At the DFT (LDA) level, a nitrogen atom occupying an oxygen lattice site (site 1 of 4) in Zn$_{3}$MgO$_{4}$ (space group Pmc2$_{1}$) (N doping level: 6.25%) shows a M$_{tot}$ per cell of 1 μB and a maximum site-projected spin moment of 0.700 μB. At the DFT-PBEsol level, a manganese atom occupying a zinc lattice site (site 1 of 2) in Zn$_{2}$Hg$_{2}$CdSe$_{5}$ (space group Cm) (substituted fraction x = 1/6) (remark: doubtful: the moment doesn't fit the electron count, so bands are partly filled on this k-mesh) shows a M$_{tot}$ per cell of 4.875 μB and a maximum site-projected spin moment of 4.187 μB. According to TM, Cl replacing O (site 4 of 4) in LaTiP2O8 (space group C2) (1 of 32 replaced) has a M$_{tot}$ per cell of 5 μB and a maximum site-projected spin moment of 1.308 μB. According to BLYP, a tungsten atom occupying a cobalt lattice site in AlCoMn$_{2}$ (space group F$\bar{4}$3m) (W doping level: 25%) (remark: doubtful: the moment doesn't fit the electron count, so bands are partly filled on this k-mesh) has a M$_{tot}$ per cell of 24.48 μB and a maximum site-projected spin moment of 2.949 μB. According to r2SCAN+rVV10, a lead atom occupying a scandium lattice site in AlScY$_{2}$O$_{6}$ (space group R$\bar{3}$) (substituted fraction x = 1/4) has a M$_{tot}$ per cell of 1 μB and a maximum site-projected spin moment of 0.267 μB. According to DFT (LDA), a nitrogen atom occupying an oxygen lattice site (site 3 of 6) in AuCsI$_{4}$O$_{12}$ (space group C2) (N doping level: 8.33%) has a M$_{tot}$ per cell of 1 μB and a maximum site-projected spin moment of 0.593 μB. At the PBEsol+SOC level, an yttrium atom occupying a niobium lattice site in B-niobium(V) oxide (substituted fraction x = 1/8) shows a M$_{tot}$ per cell of 2 μB, a maximum site-projected spin moment of 0.546 μB and a maximum absolute local orbital moment of 0.004 μB. At the DFT-PBEsol level, a niobium atom occupying a vanadium lattice site in VMgO$_{3}$ (space group Cmcm) (substituted fraction x = 1/8) shows a M$_{tot}$ per cell of 8 μB and a maximum site-projected spin moment of 0.826 μB. According to DFT-PBEsol, Si substituting for Ge in Mn2CoGe (space group F-43m) (1 in 8) (remark: doubtful: a reported test of magnetic order or of stability may not show what is said of it) has a M$_{tot}$ per cell of 24 μB and a maximum site-projected spin moment of 2.781 μB. At the DFT-PBEsol level, a lead atom occupying a sodium lattice site in LiNaS (space group P4/nmm) (Pb doping level: 12.5%) shows a M$_{tot}$ per cell of 1 μB and a maximum site-projected spin moment of 0.276 μB. According to MS1, Bi substituting for S (site 1 of 4) in 8H-ZnS (space group P63mc) (1 in 32) (remark: doubtful: the moment doesn't fit the electron count, so bands are partly filled on this k-mesh) has a M$_{tot}$ per cell of 0.556 μB and a maximum site-projected spin moment of 0.162 μB. At the sX-LDA level, a neutral N interstitial in GaAlNP (space group Pmn21) (32-atom cell) (remark: doubtful) shows a M$_{tot}$ per cell of 1 μB and a maximum site-projected spin moment of 0.311 μB.